DFT results

* wurtzite-phase Al₀.₆₇Sc₀.₃₃N(0001) capacitor with SrO-terminated SrNbO₃(001) top and bottom electrodes shorted together, 8 cation planes thick, ordered alloy with zigzag chains of the rarer cation, cubic perovskite SrNbO3 strained to fit the film, abrupt single-domain model: r2SCAN+rVV10 (remark: not checked against measurements; an electrode reconstructed; carriers spilled into the film in r2SCAN+rVV10, so barriers and fields reflect a pinned band edge, not the interface) out-of-plane electric field in the film (negative if it opposes the polarization) -14.1 MV/cm
* shorted MIM capacitor with a wurtzite Al₀.₆₇Sc₀.₃₃N(0001) dielectric and Al(111) electrodes, 12 cation planes thick, ordered alloy with zigzag chains of the rarer cation, fcc Al strained to fit the film, abrupt single-domain model: LDA on r2SCAN+rVV10 geometries (remark: not checked against measurements; an electrode reconstructed) out-of-plane electric field in the film (negative if it opposes the polarization) 0.6 MV/cm
* hexagonal wurtzite Ga₀.₆₇Sc₀.₃₃N(0001) slab between the N-terminated (111) surfaces of two TaN electrodes shorted together, 8 cation planes thick, ordered alloy with zigzag chains of the rarer cation, rock-salt TaN strained to fit the film, abrupt single-domain model: RPBE on r2SCAN+rVV10 geometries (remark: not checked against measurements; the electrode is strained by up to 6.5%; an electrode reconstructed) out-of-plane electric field in the film (negative if it opposes the polarization) -1.8 MV/cm
* hexagonal wurtzite AlN(0001) slab between the Ti-terminated (111) surfaces of two TiC electrodes shorted together, 8 cation planes thick, rock-salt TiC strained to fit the film, abrupt single-domain model: PBEsol on r2SCAN+rVV10 geometries (remark: not checked against measurements) out-of-plane electric field in the film (negative if it opposes the polarization) 4.2 MV/cm
* ferroelectric orthorhombic (Pca2_1) HfO₂(001) sandwiched between short-circuited Si-terminated NiSi₂(001) electrodes, 8 cation planes thick, fluorite-type NiSi2 strained to fit the film, abrupt single-domain model, polarization counted from cubic fluorite: self-consistent HSE06 on r2SCAN+rVV10 geometries (remark: not checked against measurements; the electrode is strained by up to 6.7%; an electrode reconstructed; a hybrid is unreliable in the metal) out-of-plane electric field in the film (negative if it opposes the polarization) -2.3 MV/cm
* short-circuited W(110)/Hf₀.₅Zr₀.₅O₂(001)/W(110) capacitor with a polar Pca2_1 film, 8 cation planes thick, ordered alloy, bcc W strained to fit the film, abrupt single-domain model, polarization counted from cubic fluorite, with Al in place of all the outermost cations and 1/2 O removed for each outermost cation at its top interface, polarized away from the top interface: PBEsol on r2SCAN+rVV10 geometries (remark: not checked against measurements) out-of-plane electric field in the film (negative if it opposes the polarization) -2.4 MV/cm
* short-circuited Pt/o-HfO₂/Pt heterostructure (polar Pca2_1 phase, all layers (111)-oriented), 6 cation planes thick, fcc Pt strained to fit the film, abrupt single-domain model, polarization counted from cubic fluorite: r2SCAN+rVV10 (remark: not checked against measurements; an electrode reconstructed) out-of-plane electric field in the film (negative if it opposes the polarization) 0.8 MV/cm
* ferroelectric Pca2_1 Hf₀.₅Zr₀.₅O₂(111) film sandwiched between Mo-terminated MoN(0001) electrodes under short-circuit conditions, 6 cation planes thick, ordered alloy, NiAs-type MoN strained to fit the film, abrupt single-domain model, polarization counted from cubic fluorite: r2SCAN+rVV10 (remark: not checked against measurements; the electrode is strained by up to 5.4%) out-of-plane electric field in the film (negative if it opposes the polarization) -1.8 MV/cm
* (001)-oriented SrRuO₃/P4mm-PbTiO₃/SrRuO₃ heterostructure with SrO-terminated electrodes under short-circuit boundary conditions, 17 cation planes thick, ending in TiO2, cubic perovskite SrRuO3 strained to fit the film, abrupt single-domain model, with Al in place of all the outermost cations at its top interface, polarized toward the top interface, reached by spontaneous reversal from the opposite polarity: TASK on r2SCAN+rVV10 geometries (remark: not checked against measurements; sensitive to spin; carriers spilled into the film in r2SCAN+rVV10, so barriers and fields reflect a pinned band edge, not the interface) out-of-plane electric field in the film (negative if it opposes the polarization) -3.4 MV/cm
* short-circuited Au(111)/HfO₂(001)/Au(111) capacitor with a polar Pca2_1 film, 8 cation planes thick, fcc Au strained to fit the film, abrupt single-domain model, polarization counted from cubic fluorite: TASK on r2SCAN+rVV10 geometries (remark: not checked against measurements; an electrode reconstructed) out-of-plane electric field in the film (negative if it opposes the polarization) 0.1 MV/cm
* wurtzite-structured AlN(0001) thin film with molybdenum-terminated MoN(0001) top and bottom electrodes shorted together, 8 cation planes thick, NiAs-type MoN strained to fit the film, abrupt single-domain model: RPBE on r2SCAN+rVV10 geometries (remark: not checked against measurements) out-of-plane electric field in the film (negative if it opposes the polarization) 3.7 MV/cm
* a shorted capacitor of wurtzite GaN (0001) between Ru(0001) electrodes, 8 cation planes thick, hcp Ru strained to fit the film, abrupt single-domain model: PBEsol in Quantum ESPRESSO on r2SCAN+rVV10 geometries (remark: not checked against measurements) out-of-plane electric field in the film (negative if it opposes the polarization) 2.9 MV/cm
* shorted MIM capacitor with a wurtzite Al₀.₆₇Sc₀.₃₃N(0001) dielectric and Pt(111) electrodes, 8 cation planes thick, ordered alloy with zigzag chains of the rarer cation, fcc Pt strained to fit the film, abrupt single-domain model, with 1/3 N removed and 1/3 O added for each outermost cation at its top interface, polarized away from the top interface: r2SCAN+rVV10 (remark: not checked against measurements) out-of-plane electric field in the film (negative if it opposes the polarization) 1.1 MV/cm
* (001)-oriented SrIrO₃/P4mm-PbTiO₃/SrIrO₃ heterostructure with IrO₂-terminated electrodes under short-circuit boundary conditions, 17 cation planes thick, ending in PbO, cubic perovskite SrIrO3 strained to fit the film, abrupt single-domain model: PBEsol on r2SCAN+rVV10 geometries (remark: not checked against measurements; a band edge is near the Fermi level in r2SCAN+rVV10, so carriers may spill into the film) out-of-plane electric field in the film (negative if it opposes the polarization) -3.0 MV/cm
* a shorted capacitor of wurtzite Al0.67Sc0.33N (0001) between Al-ended RhAl(001) electrodes, 8 cation planes thick, ordered alloy with zigzag chains of the rarer cation, CsCl-type RhAl strained to fit the film, abrupt single-domain model: TASK on r2SCAN+rVV10 geometries (remark: not checked against measurements; the electrode is strained by up to 5.3%) out-of-plane electric field in the film (negative if it opposes the polarization) 7.3 MV/cm
* short-circuited Ru(0001)/Hf₀.₅Zr₀.₅O₂(111)/Ru(0001) capacitor with a polar Pca2_1 film, 6 cation planes thick, ordered alloy, hcp Ru strained to fit the film, abrupt single-domain model, polarization counted from cubic fluorite, with 1/4 O removed for each outermost cation at its top interface, polarized toward the top interface: TASK on r2SCAN+rVV10 geometries (remark: not checked against measurements) out-of-plane electric field in the film (negative if it opposes the polarization) 0.4 MV/cm